First-principles data

Q: What does LC-ωPBE-D3(BJ)/SMD//B3LYP-D4 give for aqueous H₂O₂ oxidation of Si–H in Si(SiH₃)(OH)₂-H with F⁻ present, a cluster model of Si (3 additional explicit water molecules, 1 M preassociated etchant, stepwise oxidation) (remark: this method missed its lab check)?
A: The Gibbs energy of the reactant complex relative to the separated reactants (25 °C) is 6.1 kJ/mol, the Gibbs energy of the first transition state relative to the separated reactants (Si-O forms and 2 H transfers, 25 °C) is 89.5 kJ/mol, the Gibbs energy of the intermediate relative to the separated reactants (adduct, 25 °C) is 43.6 kJ/mol, the Gibbs energy of the second transition state relative to the separated reactants (H-O forms, Si-H breaks, O-O breaks and 2 H transfers, 25 °C) is 124.2 kJ/mol and the Gibbs energy of the product complex relative to the separated reactants (25 °C) is -435.5 kJ/mol.

Q: What does optB88-vdW//rev-vdW-DF2 give for AlH₂(N(CH₃)₂) adsorbed on Al-terminated NiAl(100) (remark: the same calculation in rev-vdW-DF2 missed its lab check on binding energies)?
A: The harmonic free energy of adsorption at 10 Pa (200 °C) is -1.59 eV, the harmonic free energy of adsorption at 10 Pa (300 °C) is -1.29 eV and the harmonic free energy of adsorption at 10 Pa (400 °C) is -1.00 eV.

Q: What does r2SCAN + T-matrix and Boltzmann transport give for Se on Si's site in diamond cubic Si [Fd-3m] (neutral, 1e20 defects/cm³, 300 K, relaxation-time approximation) (remark: this method missed its lab check; rough, as its electronic state depends on the k-points; sensitive to a small gap between the defect's levels)?
A: The phonon frequency (below which 50% of the heat is carried) is 1.4 THz and the phonon mean free path (below which 50% of the heat is carried) is 1600 nm.

Task: estimate the harmonic transition-state theory on rev-vdW-DF2 result for SiHCl₃* dissociating into SiCl₃* and H* on Ru/Si-terminated RuSi (CsCl type) (110) precovered with 16.5 Ru per square nanometre (cell cross-section 0.97 nm^2) (remark: this method missed its lab check on clean surfaces' barriers; the program warned about an electronic state; an adsorbed state may be short-lived; it may split as it lands; the saddle is mainly another motion than the bond's breaking; may be too fast, as any rise to the separated fragments isn't counted).
Answer: log10 of the forward rate constant in s⁻¹ (200 °C) 11.1, log10 of the forward rate constant in s⁻¹ (300 °C) 11.3 and log10 of the forward rate constant in s⁻¹ (400 °C) 11.5

Task: estimate the r2SCAN with semicore states result for a Zn atom (bonded to 4 O at 1.94 to 2.05 Å) in amorphous gallium zinc oxide with an atomic Ga:Zn ratio of 1:1 (defect-free, melt-quenched sample 5) (remark: such values missed their lab check; a learned potential made the glass).
Answer: quadrupole coupling C_Q of ⁶⁷Zn -7.8 MHz

Q: What does r2SCAN on r2SCAN+rVV10 geometries give for adsorbed atomic F on clean c-TaN(100) with a distorted structure (at a coverage of 0.65/nm²) (remark: the thin slab distorts; the surface is metastable, as it has a lower form)?
A: The work function with the adsorbate is 3.55 eV.

Q: What does rev-vdW-DF2 give for CHOH adsorbed on Mo(110) with a precoverage of 3.6 PF₃ nm⁻² (cell cross-section 1.12 nm^2)?
A: The shortest bond from adsorbate C to surface Mo is 2.10 Å, the shortest bond from adsorbate O to surface Mo is 2.20 Å, the C-H bond length within the adsorbate is 1.10 Å, the C-O bond length within the adsorbate is 1.52 Å and the O-H bond length within the adsorbate is 0.98 Å.

Task: estimate the RPBE//rev-vdW-DF2 result for an ethylcyclopentadienyl (EtCp) adlayer on Ir(100) (cell cross-section 1.86 nm^2) (remark: not checked against measurements).
Answer: mean formation energy per adsorbate (0.5 per nm², against CH4(g) and H2(g)) 6.36 eV, mean formation energy per adsorbate (1.1 per nm², against CH4(g) and H2(g)) 6.57 eV, mean formation energy per adsorbate (1.6 per nm², against CH4(g) and H2(g)) 6.61 eV, mean formation energy per adsorbate (2.1 per nm², against CH4(g) and H2(g)) 6.69 eV and mean formation energy per adsorbate (2.7 per nm², against CH4(g) and H2(g)) 6.83 eV